Calculated properties

PBEsol gives the (10-10) surface of MgSc2SnO6 (P-3m1) (11.6 Å film) an ionization energy of 5.21 eV.
r2SCAN-L predicts that the point defect In_Nb in fergusonite LuNbO4 (C2/c) (1 of 4 replaced) (remark: doubtful: it includes the strain energy of another functional's geometry) has a substitution energy E_sub of 8.28 eV.
HSE06 gives PdNiAu6 (I4/mmm) a calculated band gap Eg of 0.00 eV.
PBE0 gives ordered MoS1.25Se0.5Te0.25 (P3m1) a calculated max. energy gap near EF of 0.764 eV and a calculated gap between the highest occupied and lowest unoccupied levels of 0.764 eV.